Computed values

AuCu$_{3}$S$_{2}$ (space group R32), +3% uniaxial strain along [0001] | GGA-PBEsol | hole mass (harmonic mean over directions) 1.436 m_e | energy relative to the unstrained cell 2.928 meV/atom | uniaxial stress, positive in tension 1.651 GPa
NiW$_{2}$TiSi$_{4}$ (space group Pm), -1.2% uniaxial strain along [010] | r2SCAN+rVV10 | volume 14 Å³/atom
Ga$_{2}$Si$_{2}$O$_{7}$ (space group C2/m), -3.6% uniaxial strain along [001], other dimensions held | HSE06+BSE | refractive index at 589 nm with excitons 1.847
FeMnNbHf (space group F$\bar{4}$3m) | PET-OMat-S (machine-learned potential) | shear modulus (Hill average) 80.38 GPa | Young's modulus (Hill average) 211.2 GPa | elastic constant C11 358.2 GPa | elastic constant C12 103.9 GPa | elastic constant C44 58.62 GPa | Poisson's ratio (Hill average) 0.314
Ni$_{7}$PdPtFe$_{3}$ (space group Fmmm), Fmmm order with 100% unlike pairs | EAM (force field) | bulk modulus 169 GPa
C$_{2}$HgN$_{2}$S$_{2}$ (space group C2/m) | LDA | hole mass (harmonic mean over directions) 0.776 m_e
Al$_{6}$NiCoRh$_{4}$ (space group C2/m) | GGA-PBEsol | lowest optical phonon at the zone centre (negative if imaginary) 140.9 cm⁻¹
Al$_{2}$ZnCu$_{3}$ (space group P4/mmm) | GGA-PBEsol | formation energy -0.2 eV/atom